Calculated properties

optB86b-vdW run on Lu₂AsI₂ [R3̄m, rhombohedral] finished: E_f = -1.4 eV atom⁻¹
r²SCAN+rVV10 run on PbCd2TiO6 [R3] finished: magnetization M = 0.0 μ_B/atom
r²SCAN run on Si: silicon with 4 O added and 1 Si removed, structure 296c7c finished: relative energy (starting structure = 0) = -0.69 eV
r²SCAN run on magnesium-doped CuGaO₂ containing 25 mol% CuScO₂, with a dopant concentration of 10^20.1 cm⁻³, after growth in 10^−2 bar of hydrogen at 1000 °C, copper share 1 and anion share 0.55 followed by annealing at 775 °C (remark: hydrogen from H2 or its compound with the anion, whichever gives it the lower chemical potential) finished: log₁₀ of the valence-band hole concentration in cm⁻³ = 19.90, log₁₀ of the concentration of compensating charges in cm⁻³ = 15.54, dopant chemical potential relative to saturation = -0.707 eV
r²SCAN+rVV10 run on AuThAs [Pnma, orthorhombic], (101) surface finished: surface energy σ = 1.0 J/m^2
r²SCAN+U run on Ac₂CeO₄S [R3̄m, rhombohedral] finished: theoretical electronic band gap = 2.0 eV
r²SCAN run on RhSn2 [I4/mcm], (101) surface finished: surface energy σ = 0.8 J/m^2
r²SCAN+rVV10 run on NbOCl₂F [Cmcm, orthorhombic] finished: mean atomic volume = 22 Å3/atom
r²SCAN run on Ni₂B [I4/mcm, tetragonal] finished: volumetric mass density = 8.32 g/cm³, energy relative to the most stable decomposition products = -21 meV atom⁻¹, cohesive energy E_c = 5.43 eV atom⁻¹, electronic DOS g(E_F) = 0.57 per eV per atom [expt.: density = 7.9 g/cm³ (298 K)]
PBE run on Na2Ta3Se6 [P-62m] finished: E_f = -0.9 eV atom⁻¹
PBEsol run on configuration 746459 of 4 Cl on Ru(0001) finished: relative energy (starting structure = 0) = -3.28 eV
r²SCAN run on tetragonal HfH₂ finished: theoretical electronic band gap = 0.0 eV